Formula	System	Theory	Zero-point vibrational contribution to the energy of reaction, with the separated reactants as the zero of energy and the product as the final state [eV]
clean InN(0001)-2×2 with In adatoms	reaction Ga(CH3)3(g) → Ga(CH3)2* + CH3* (dissociative adsorption; Ga(CH3)2 goes to the In adatom and CH3 to the In rest atom) at an adatom and the nearest rest atom (bare In and bare In), 1.30 nm² cell	r2SCAN+rVV10	0.00